Computed values

CO adsorbed at the a-Al2O3 surface with an F density of 7.2 per nm² (molecular adsorption, coverage 0.90 nm⁻²) was studied in r2SCAN+rVV10 (remark: one small patch, and a learned potential made the glass; the surface is metastable, as it has a lower form), where its minimum C-Al distance between adsorbate C and surface Al equals 2.22 Å and its largest change in C–O bond distance upon adsorption equals -0.008 Å.